Li9Cs6S2Br13 (space group P1, triclinic), widely separated impurity pair by MS0 -> net spin moment of the cell 2 μB, largest spin moment on one atom 0.469 μB